DFT results

Ca2TiGeO6 (P21/m); r²SCAN; net magnetization 0.0 μ_B/atom
cubic Sc3AlO (Pm-3m, cubic); r²SCAN+rVV10; net magnetization 0.0 μ_B/atom
rhombohedral NaNbO3 (R3m, rhombohedral); r²SCAN; net magnetization 0.0 μ_B/atom
La3ThPt3 (R-3c); r²SCAN; net magnetization 0.0 μ_B/atom
monoclinic ordered Ba0.5Sr0.5TiO3 (Cm, monoclinic); HSE06; net magnetization 0.0 μ_B/atom
trigonal Li2MnP2 (P-3m1, trigonal); r²SCAN; net magnetization 0.6 μ_B/atom
rhombohedral Li4AuN (R-3m, rhombohedral); r²SCAN+rVV10; net magnetization 0.0 μ_B/atom
rhombohedral InTe (R-3m, rhombohedral); HSE06; net magnetization 0.0 μ_B/atom